First-principles data

When Nb4W2C5 in C2 is calculated with GGA-PBEsol, the B0 is 277 GPa.
When Ta4CoRu7Al4 in P-43m is calculated with PET-OMat-S (machine-learned potential), the B0 is 226 GPa.
When YPd₃Au₄ in Immm, #71 is calculated with GGA-PBEsol, the B0 is 159 GPa.
When FrNbF₆ in R-3, #148 is calculated with r²SCAN, the B0 is 15 GPa.
We ran GGA-PBEsol on Ta₃Mo₃C₄N₂ in P2, #3 and found that its B0 is 354 GPa.
We ran SevenNet-l3i5 (machine-learned potential) on CuAl₁₁ in C2/m, #12 and found that its B0 is 74 GPa.
We ran GGA-PBEsol on AuSnBi in P3m1, #156 and found that its B0 is 57 GPa.
When NbV₅IrAu in Pmm2, #25 is calculated with PET-OMat-S (machine-learned potential), the B0 is 201 GPa.
When SnGe₄Si in Cm, #8 is calculated with MACE-MPA-0 (machine-learned potential), the B0 is 67 GPa.
We ran SevenNet-l3i5+D3(BJ) (machine-learned potential) on HfZrSnS₆ in R3, #146 and found that its B0 is 42 GPa.
We ran GGA-PBEsol on GdNiAl in P-62m, #189 and found that its B0 is 96 GPa.
We ran GGA-PBEsol on MgOsO4 in Cmmm and found that its B0 is 161 GPa.
When Ti₄Au₄AlTl₃ in P-43m, #215 is calculated with HSE, the B0 is 119 GPa.
When Hf₂V₂C₃ in C2/m, #12 is calculated with SevenNet-l3i5 (machine-learned potential), the B0 is 210 GPa.
We ran GGA-PBEsol on Rh4Co in I4/m and found that its B0 is 271 GPa.
We ran GGA-PBEsol on ZrNbN₂ in P6₃mc, #186 and found that its B0 is 289 GPa.